{"compound": "Mg2HgZn2Te5", "space_group": "R3m", "method": "DFT-HSE06", "lowest zone-centre optic mode frequency (negative when imaginary) [cm^-1]": 21.39}
{"compound": "Ti3C2N", "space_group": "P-3m1, No. 164", "method": "DFT-HSE06", "lowest zone-centre optic mode frequency (negative when imaginary) [cm^-1]": 189.2}